DFT results

## SeTe2Zn3 (P3m1, trigonal)
PET-OMat-S (machine-learned potential) results
min. optical phonon freq. at Γ (imag. as negative): 34.79 1/cm